Calculated properties

hybrid DFT (HSE06) gives Ag1 In8 in I4/mmm (remark: doubtful: it includes the strain energy of another functional's geometry) a heat of formation of 0.01 eV per atom.
r2SCAN+SOC predicts that Mg1 Sr2 Zn1 in R3m (remark: doubtful: it includes the strain energy of another functional's geometry) has a heat of formation of -0.06 eV per atom.
rev-vdW-DF2 predicts that In1 Sc1 Se3 in Cmc21 has a heat of formation of -1.06 eV per atom.
hybrid DFT (HSE06) gives Cu9 Mg1 Sn2 in R-3m a heat of formation of -0.01 eV per atom.
DFT (PBEsol) gives Al3 Cu1 Ti2 in P63/mmc a heat of formation of -0.39 eV per atom.
DFT-LDA predicts that C1 S1 Se1 Y4 in Imma (remark: doubtful: it includes the strain energy of another functional's geometry) has a heat of formation of -1.32 eV per atom.
r2SCAN+D4 gives As1 Ga2 In1 Sb2 in Imm2 a heat of formation of -0.27 eV per atom.
DFT-LDA gives Cu1 La1 S2 in P3m1 (remark: doubtful: it includes the strain energy of another functional's geometry) a heat of formation of -1.45 eV per atom.
PET-OMat-S (machine-learned potential) predicts that Bi1 S2 Sc1 in C2/c has a heat of formation of -1.23 eV per atom.
MACE-MPA-0 (machine-learned potential) gives Ge1 Rh14 Si1 in Fmm2 a heat of formation of -0.12 eV per atom.
DFT (PBEsol) gives B3 Ga1 P4 in Amm2 a heat of formation of -0.11 eV per atom.
rVV10 predicts that a 2D sheet of Hf3 Se10 Ti2 in C2/m (1-layer slab) has a heat of formation of -1.09 eV per atom.